Computed values

With r2SCAN molecular dynamics, we obtain for the recoil ejection of W from the surface of (110) surface of tungsten, initially bare, with 10.6 hydrogen atoms added per square nanometer (kick along the outward normal to the W atom, which has 10 W-W and 3 W-H bonds to the surface and lies 1.06 Å below the highest atom, 0.85 nm² cell at 0 K, one trajectory after a recoil of 11.64 eV) a kinetic energy of the tungsten atom's motion normal to the surface at 16.19 fs into the trajectory of 10.11 eV, a kinetic energy of the tungsten atom's motion normal to the surface at 31.59 fs into the trajectory of 8.42 eV, a kinetic energy of the tungsten atom's motion normal to the surface at 48.81 fs into the trajectory of 6.69 eV, a kinetic energy of the tungsten atom's motion normal to the surface at 70.35 fs into the trajectory of 4.68 eV, a kinetic energy of the tungsten atom's motion normal to the surface at 94.55 fs into the trajectory of 3.13 eV and a kinetic energy of the tungsten atom's motion normal to the surface at 125.14 fs into the trajectory of 2.06 eV.